Calculated properties

| Formula | System | Method | Remark | Result |
|---|---|---|---|---|
| amorphous mixed oxide of indium, gallium and zinc in the atomic proportions 2:1:1 | O atom (bonded to 2 In and 1 Ga; 3.90 Å from the defect) at interstitial H (charge -1; as a hydroxyl; nearest metals Ga at 2.4 Å, In at 2.7 Å, In at 2.7 Å, In at 2.8 Å and In at 2.8 Å) | r2SCAN meta-GGA | not checked against measurements; a learned potential made the glass; metals trap two of the electrons, and in HSE06 such forms are almost never as stable as charge +1; without the cell's charged background, about 0.2 eV higher per unit of positive charge; with the core hole its sign may differ | initial-state ΔBE(O 1s) vs. the O mean in the defect-free film -0.14 eV; initial-state chemical shift of the O 1s XPS binding energy from the same atom's defect-free value -0.06 eV |
| amorphous mixed oxide of indium, gallium and zinc in the atomic proportions 1:3:2 | O atom (bonded to 3 Ga; 2.90 Å from the defect) at interstitial H (charge +1; as a hydroxyl; nearest metals Ga at 2.3 Å, Zn at 2.4 Å, Ga at 3.3 Å, Zn at 3.3 Å and Zn at 3.4 Å) | r2SCAN meta-GGA | not checked against measurements; a learned potential made the glass; without the cell's charged background, about 0.2 eV higher per unit of positive charge; with the core hole its sign may differ | initial-state ΔBE(O 1s) vs. the O mean in the defect-free film 0.34 eV; initial-state chemical shift of the O 1s XPS binding energy from the same atom's defect-free value 0.11 eV |
| low-density non-crystalline InGaZnO4 (mass density 5.53 g/cm³) | O atom (bonded to 2 In and 1 Zn; 3.16 Å from the defect) at an O vacancy holding two H (charge 0; as two H on metals; the missing O was bonded to 3 In and 1 Ga; nearest metals Ga at 1.9 Å, In at 2.3 Å, In at 2.4 Å, In at 2.8 Å and In at 3.6 Å) | r2SCAN meta-GGA | not checked against measurements; a learned potential made the glass; includes a lasting rearrangement of the glass; with the core hole its sign may differ | initial-state ΔBE(O 1s) vs. the O mean in the defect-free film -0.17 eV; initial-state chemical shift of the O 1s XPS binding energy from the same atom's defect-free value -0.17 eV |
| amorphous mixed oxide of indium, gallium and zinc in the atomic proportions 10:1:1 | O atom (bonded to 3 In and 1 Zn; 3.91 Å from the defect) at an O vacancy (charge 0; the missing O was bonded to 4 In; nearest metals In at 2.0 Å, In at 2.0 Å, In at 2.5 Å, In at 3.0 Å and Zn at 3.4 Å) | r2SCAN meta-GGA | not checked against measurements; a learned potential made the glass; it may ionize in a larger cell; with the core hole its sign may differ | initial-state ΔBE(O 1s) vs. the O mean in the defect-free film 0.43 eV; initial-state chemical shift of the O 1s XPS binding energy from the same atom's defect-free value 0.07 eV |
| amorphous GaZnO_x (Ga/Zn = 1/1) | O atom (bonded to 2 Ga and 1 Zn; 3.69 Å from the defect) at an O vacancy holding two H (charge +2; as one H on metal and a hydroxyl; the missing O was bonded to 2 Ga and 2 Zn; nearest metals Ga at 1.8 Å, Zn at 2.6 Å, Zn at 2.9 Å, Ga at 3.0 Å and Zn at 3.1 Å) | r2SCAN meta-GGA | not checked against measurements; a learned potential made the glass; without the cell's charged background, about 0.2 eV higher per unit of positive charge; with the core hole its sign may differ | initial-state ΔBE(O 1s) vs. the O mean in the defect-free film 0.30 eV; initial-state chemical shift of the O 1s XPS binding energy from the same atom's defect-free value -0.04 eV |
| amorphous In2O3 | O atom (bonded to 4 In; 3.36 Å from the defect) at interstitial H (charge -1; as a hydroxyl; nearest metals In at 2.2 Å, In at 2.4 Å, In at 2.5 Å, In at 3.0 Å and In at 3.4 Å) | r2SCAN meta-GGA | not checked against measurements; a learned potential made the glass; it may ionize in a larger cell; metals trap two of the electrons, and in HSE06 such forms are almost never as stable as charge +1; without the cell's charged background, about 0.2 eV higher per unit of positive charge; with the core hole its sign may differ | initial-state ΔBE(O 1s) vs. the O mean in the defect-free film -0.11 eV; initial-state chemical shift of the O 1s XPS binding energy from the same atom's defect-free value 0.10 eV |
| amorphous GaZnO_x (Ga/Zn = 5/1) | O vacancy holding one H (charge +1) | r2SCAN meta-GGA | not checked against measurements; a learned potential made the glass; without the cell's charged background, about 0.2 eV higher per unit of positive charge; with the core hole its sign may differ; some sites include a lasting rearrangement of the glass | average over 6 defect sites of the mean initial-state O 1s core-level binding-energy shift of O atoms within 4 Å of the defect, relative to the same atoms without the defect 0.10 eV; initial-state ΔEB(O 1s) (mean for the defect's O neighbors within 4 Å, referenced to the same atoms in the defect-free cell, lowest of 6 sites) -0.04 eV; initial-state O 1s binding energy shift (averaged over O atoms within 4 Å of the defect, relative to the same atoms in the defect-free structure, maximum of 6 sites) 0.21 eV |
| amorphous InZnO_x (In/Zn = 1/1) | O vacancy holding one H (charge +1) | r2SCAN meta-GGA | not checked against measurements; a learned potential made the glass; without the cell's charged background, about 0.2 eV higher per unit of positive charge; with the core hole its sign may differ; some sites include a lasting rearrangement of the glass | average over 12 defect sites of the mean initial-state O 1s core-level binding-energy shift of O atoms within 4 Å of the defect, relative to the same atoms without the defect 0.09 eV; initial-state ΔEB(O 1s) (mean for the defect's O neighbors within 4 Å, referenced to the same atoms in the defect-free cell, lowest of 12 sites) -0.04 eV; initial-state O 1s binding energy shift (averaged over O atoms within 4 Å of the defect, relative to the same atoms in the defect-free structure, maximum of 12 sites) 0.19 eV |
| amorphous In-Ga-Zn oxide (In:Ga:Zn = 1:2:1) | O atom (bonded to 1 In and 2 Ga; 2.74 Å from the defect) at an O vacancy holding one H (charge -1; as H on metal; the missing O was bonded to 3 Ga; nearest metals In at 1.6 Å, Zn at 1.7 Å, In at 2.6 Å, Ga at 2.7 Å and Zn at 3.9 Å) | r2SCAN meta-GGA | not checked against measurements; a learned potential made the glass; metals trap two of the electrons, and in HSE06 such forms are almost never as stable as charge +1; without the cell's charged background, about 0.2 eV higher per unit of positive charge; with the core hole its sign may differ | initial-state ΔBE(O 1s) vs. the O mean in the defect-free film 0.06 eV; initial-state chemical shift of the O 1s XPS binding energy from the same atom's defect-free value 0.04 eV |
| amorphous mixed oxide of indium, gallium and zinc in the atomic proportions 3:1:1 | O atom (bonded to 3 In; 3.52 Å from the defect) at an O vacancy (charge 0; the missing O was bonded to 3 In and 1 Ga; nearest metals In at 2.1 Å, In at 2.1 Å, Ga at 2.2 Å, In at 2.4 Å and In at 2.6 Å) | r2SCAN meta-GGA | not checked against measurements; a learned potential made the glass; it may ionize in a larger cell; with the core hole its sign may differ | initial-state ΔBE(O 1s) vs. the O mean in the defect-free film -0.45 eV; initial-state chemical shift of the O 1s XPS binding energy from the same atom's defect-free value 0.03 eV |
| amorphous Ga2O3 (a-Ga2O3) | O atom (bonded to 3 Ga; 3.97 Å from the defect) at an O vacancy holding one H (charge +1; as H on metal; the missing O was bonded to 4 Ga; nearest metals Ga at 1.8 Å, Ga at 2.1 Å, Ga at 2.2 Å, Ga at 2.3 Å and Ga at 3.4 Å) | r2SCAN meta-GGA | not checked against measurements; a learned potential made the glass; without the cell's charged background, about 0.2 eV higher per unit of positive charge; with the core hole its sign may differ | initial-state ΔBE(O 1s) vs. the O mean in the defect-free film -0.42 eV; initial-state chemical shift of the O 1s XPS binding energy from the same atom's defect-free value 0.29 eV |
| amorphous mixed oxide of indium, gallium and zinc in the atomic proportions 2:2:1 | O atom (of a hydroxyl; neighbours Zn at 1.99 Å (which has 4 O), Ga at 2.05 Å (5 O), In at 2.24 Å (4 O); H at 0.977 Å; 0.98 Å from the defect) at interstitial H (charge -1; as a hydroxyl; nearest metals Ga at 2.3 Å, In at 2.4 Å, In at 2.4 Å, Zn at 2.5 Å and Ga at 2.5 Å) | r2SCAN meta-GGA | not checked against measurements; a learned potential made the glass; it may ionize in a larger cell; metals trap two of the electrons, and in HSE06 such forms are almost never as stable as charge +1; without the cell's charged background, about 0.2 eV higher per unit of positive charge; with the core hole its sign may differ | initial-state ΔBE(O 1s) vs. the O mean in the defect-free film 0.29 eV; initial-state chemical shift of the O 1s XPS binding energy from the same atom's defect-free value 0.27 eV |
| amorphous GaZnO_x (Ga/Zn = 1/5) | O atom (neighbours Zn at 1.90 Å (which has 4 O), Zn at 1.94 Å (3 O), Zn at 2.01 Å (4 O), Zn at 2.06 Å (3 O); 2.82 Å from the defect) at an O vacancy (charge 0; the missing O was bonded to 4 Zn; nearest metals Zn at 1.5 Å, Zn at 1.7 Å, Zn at 2.0 Å, Zn at 2.1 Å and Zn at 2.8 Å) | r2SCAN meta-GGA | not checked against measurements; a learned potential made the glass; with the core hole its sign may differ | initial-state ΔBE(O 1s) vs. the O mean in the defect-free film 0.04 eV; initial-state chemical shift of the O 1s XPS binding energy from the same atom's defect-free value 0.23 eV |
| amorphous mixed oxide of indium, gallium and zinc in the atomic proportions 3:2:1 | O atom (bonded to 2 Ga and 1 Zn; 2.69 Å from the defect) at an O vacancy holding one H (charge -1; as H on metal; the missing O was bonded to 2 In, 1 Ga and 1 Zn; nearest metals Ga at 2.1 Å, In at 2.1 Å, Zn at 2.4 Å, In at 2.5 Å and In at 3.6 Å) | r2SCAN meta-GGA | not checked against measurements; a learned potential made the glass; metals trap two of the electrons, and in HSE06 such forms are almost never as stable as charge +1; includes a lasting rearrangement of the glass; without the cell's charged background, about 0.2 eV higher per unit of positive charge; with the core hole its sign may differ | initial-state ΔBE(O 1s) vs. the O mean in the defect-free film 0.05 eV; initial-state chemical shift of the O 1s XPS binding energy from the same atom's defect-free value -0.11 eV |
| amorphous InZnO_x (In/Zn = 5/1) | O atom (bonded to 3 In and 1 Zn; to 2 In and 1 Zn without the defect; 3.51 Å from the defect) at interstitial H (charge -1; as H on metal; nearest metals In at 1.9 Å, In at 2.3 Å, Zn at 2.6 Å, Zn at 2.9 Å and In at 3.2 Å) | r2SCAN meta-GGA | not checked against measurements; a learned potential made the glass; usually not the lowest form at this charge; without the cell's charged background, about 0.2 eV higher per unit of positive charge; with the core hole its sign may differ | initial-state ΔBE(O 1s) vs. the O mean in the defect-free film 0.05 eV; initial-state chemical shift of the O 1s XPS binding energy from the same atom's defect-free value 0.26 eV |
| amorphous InGaO_x (In/Ga = 3/1) | O atom (bonded to 2 In and 1 Ga; to 3 In and 1 Ga without the defect; 2.82 Å from the defect) at an O vacancy holding one H (charge +1; as H on metal; the missing O was bonded to 1 In and 2 Ga; nearest metals Ga at 1.8 Å, Ga at 2.2 Å, In at 2.3 Å, In at 3.2 Å and Ga at 3.2 Å) | r2SCAN meta-GGA | not checked against measurements; a learned potential made the glass; without the cell's charged background, about 0.2 eV higher per unit of positive charge; with the core hole its sign may differ | initial-state ΔBE(O 1s) vs. the O mean in the defect-free film 0.42 eV; initial-state chemical shift of the O 1s XPS binding energy from the same atom's defect-free value -0.03 eV |